{"compound": "a shorted capacitor of tetragonal (P4mm) BaTiO3 (001) between Al(001) electrodes", "system": "16 cation planes thick, ending in TiO2 below and BaO above, fcc Al strained to fit the film, started as one domain, polarized toward the top interface, polarity named as it started", "method": "spin-polarized r²SCAN+rVV10 on geometries relaxed without spin", "remark": "the same calculation in HSE06 missed its lab check; the film split into two opposed domains, so its polarization and field are only means; an electrode reconstructed; carriers spilled into the film in r2SCAN+rVV10, so barriers and fields reflect a pinned band edge, not the interface; rough, as the potential in the film isn't linear", "electron barrier (interface that the polarization points away from) [eV]": -0.19, "electron barrier (interface that the polarization points toward) [eV]": -0.55, "hole barrier (interface that the polarization points away from) [eV]": 2.34, "hole barrier (interface that the polarization points toward) [eV]": 2.70}